DFT results

Task: estimate the r²SCAN+rVV10 result for the band of the wag of CH2 bonded to C and Ru (2 modes per cell) at the reacting site after the step Ru(dmbd)(CO)3 → Ru(dmbd)(CO)2* + CO* (dmbd = 2,3-dimethylbutadiene) on bare W(110) (1.1 nm² cell) (remark: the product may have lower forms).
Answer: relative contribution of the named vibration to the band 73 %

Task: estimate the r²SCAN+rVV10 result for the band of the Si-O stretch of OH bonded to Si (mixed with the motion of the slab's own bonds; one mode per cell) at the reacting site before the step O-H* + SiMe3(NMe2) → O-SiMe3* + HNMe2 on dehydrated surface of amorphous SiO2 with strained, exposed silicon sites and free OH groups at 1.4 nm⁻² (1.5 nm² cell) (remark: one small patch, and a learned potential made the glass).
Answer: relative contribution of the named vibration to the band 80 %

Q: What does r²SCAN+rVV10 give for the band of the bend of CH bonded to two C and Ru (the 6th highest in wavenumber of 7 such; 2 modes per cell) at the reacting site after the step Ru(chd)(CO)3 → Ru(chd)(CO)2* + CO (chd = 1,3-cyclohexadiene) on NH2/NH-terminated β-Si3N4(0001) (6.0 NH2 nm⁻², 6.0 NH nm⁻²) (1.5 nm² cell) (remark: the product may have lower forms)?
A: The relative contribution of the named vibration to the band is 57 %.

Q: What does r²SCAN+rVV10 give for the band of the Al-O stretch of O bonded to three Al and Hf (mixed with the Al-O stretch of OH bonded to Al; one mode per cell) at the reacting site after the step O-H* + HfCl4 → O-HfCl3* + HCl on hydroxylated α-Al2O3(1-102) surface with 4.1 terminal and 4.1 bridging OH groups per nm² (1.2 nm² cell) (remark: the product may have lower forms; less sure, as it couples to atoms that were held)?
A: The relative contribution of the named vibration to the band is 25 %.

Task: estimate the r²SCAN+rVV10 result for the band of the Hf-Cl stretch of Cl bonded to Hf (one mode per cell) at the reacting site after the step O-H* + O-HfCl3* → (O)2HfCl2* + HCl (earlier: HfCl4 binds at O-H and loses Cl as HCl) on hydroxyl-terminated hexagonal La2O3(0001) with a surface OH density of 10.0 nm⁻² (1.2 nm² cell) (remark: one of several forms of this termination; the product may have lower forms; less sure, as it couples to atoms that were held).
Answer: relative contribution of the named vibration to the band 71 %

Q: What does r²SCAN+rVV10 give for the band of the bend of CH bonded to two C and Cu (mixed with the bend of CH bonded to two C; the 2nd highest in wavenumber of 8 such; one mode per cell) at the reacting site after the step RuCp2 → Ru(C5H5)* + C5H5* on bare Cu(111) (0.9 nm² cell) (remark: the product may have lower forms)?
A: The relative contribution of the named vibration to the band is 77 %.

Q: What does r²SCAN+rVV10 give for the band of the Zr-O stretch of O bonded to Mo and Zr (mixed with the antisymmetric Zr-O stretch of O bonded to Mo and three Zr; Mo-O stretch of O bonded to Mo and three Zr; one mode per cell) at the reacting site after the step O-H* + MoO2Cl2 → O-MoO2Cl* + HCl on hydroxylated (-111) face of monoclinic-phase ZrO2 with bridge-bonded OH at an areal density of 4.5 nm⁻² (1.3 nm² cell) (remark: the product may have lower forms; less sure, as it couples to atoms that were held)?
A: The relative contribution of the named vibration to the band is 37 %.

Q: What does r²SCAN+rVV10 give for the band of the bend of OH bonded to Hf and In (the lower in wavenumber of 2 such; one mode per cell) at the reacting site after the step O-H* + InMe3 → O-InMe2* + CH4 on (-111) facet of monoclinic HfO2 hydroxylated to 2.3 terminal and 2.3 bridging OH sites per nm² (1.3 nm² cell) (remark: noisy force constants; the product may have lower forms)?
A: The relative contribution of the named vibration to the band is 75 %.

Task: estimate the r²SCAN+rVV10 result for the band of the wag of NH2 bonded to two Mo (mixed with the twist of NH2 bonded to two Mo; the lower in wavenumber of 2 such; one mode per cell) at the reacting site after the step N2H4 → NH2* + NH2* (N2H4 dissociates at its N-N bond) on clean Mo(110) (1.1 nm² cell) (remark: the product may have lower forms).
Answer: relative contribution of the named vibration to the band 70 %

Q: What does r²SCAN+rVV10 give for the band of the torsion of CH3 bonded to N (mixed with the Hf-N stretch of N bonded to two C and Hf; torsion of CH3 bonded to C; one mode per cell) at the reacting site after the step Si-H* + Hf(NEtMe)4 → Si-Hf(NEtMe)3* + HNEtMe on Si(111), with one H on each top Si atom (1.2 nm² cell) (remark: the product may have lower forms)?
A: The relative contribution of the named vibration to the band is 38 %.

Task: estimate the r²SCAN+rVV10 result for the band of the rock of CH2 bonded to two Ir (mixed with the in-plane vibration of H bonded to three Ir; one mode per cell) at the reacting site after the step Me* → CH2* + H* (earlier: Me is adsorbed alone) on clean Ir(111) (1.0 nm² cell) (remark: other bonds also changed, which the equation doesn't show; the product may have lower forms).
Answer: relative contribution of the named vibration to the band 74 %

Q: What does r²SCAN+rVV10 give for the band of the bend of CH bonded to two C and Ru (mixed with the C-C stretch of CH bonded to two C and Ru; the 2nd highest in wavenumber of 7 such; 2 modes per cell) at the reacting site after the step RuCp2 → Ru(C5H5)* + C5H5* on Ru(0001) covered by a quarter monolayer of hcp-hollow O in a (2×2) structure (1.0 nm² cell) (remark: the product may have lower forms)?
A: The relative contribution of the named vibration to the band is 55 %.